Calculated properties

Zr6CoSe2 (P31m), neutral Co-on-Zr antisite (14-fold site), 27-atom cell | GAM | density of states within about 0.4 eV of the Fermi level 0.790 states/eV per atom | spin polarisation near the Fermi level -9.30 % | net spin moment of the cell 1.91 μB | largest spin moment on one atom 1.703 μB
F6LiSrZn (#149) | PBEsol | elastic constant C33 84.18 GPa | elastic constant C44 35.08 GPa | Poisson's ratio (Hill average) 0.335 | longitudinal speed of sound in a polycrystal 4.733 km/s | transverse speed of sound in a polycrystal 2.357 km/s | elastic Debye temperature 332.5 K
MoV (#227) | PET-OMAD-S (machine-learned potential) | volume 14.1 Å³/atom
ScHfPd6 (P63/mmc), Mn substituting for Sc, 1 in 4 | PBEsol | substitution energy 2.95 eV
ordered LaPtSb0.5P0.5 (#156), neutral antisite P on the Pt sublattice (next to 3 Sb), 24-atom supercell, referenced to the pure elements | PBEsol | formation energy 1.50 eV
Sn4PtSe10 (P-3m1), neutral Pt-on-Sn antisite (site 1 of 2), 45-atom cell, from the pure elements | r2SCAN (remark: doubtful: it includes the strain energy of another functional's geometry) | formation energy -0.46 eV
Hf5N6Ti (#187), neutral antisite Ti on the Hf sublattice (site 1 of 3), 48-atom supercell, referenced to the pure elements | HSE06 (remark: doubtful: it includes the strain energy of another functional's geometry) | formation energy 0.28 eV
O2Pb (#62) | LDA | density of states within about 0.4 eV of the Fermi level 0.555 states/eV per atom
Y4ZrN5 (I4/m) | HISS | density of states within about 0.4 eV of the Fermi level 0.125 states/eV per atom
HfP6Zr5 (#12) | AM05 | density of states within about 0.4 eV of the Fermi level 0.506 states/eV per atom
CdLi2Se4Si (#121) | r2SCAN0 | calculated band gap 3.82 eV
CsCuAs (C2/m), neutral Cu-on-As antisite, 36-atom cell, from the pure elements | PBEsol | formation energy 2.03 eV